Simulation summary

MS-B86bl gives hexagonal Ta4InC2P in P-6m2, hexagonal a formation energy per atom of -0.57 eV per atom. HSEsol predicts that orthorhombic Pt3Au6ZnHg2 in Cmm2, orthorhombic (biaxial ε∥ = -2%, (100) plane) has a theoretical electronic band gap of 0.00 eV.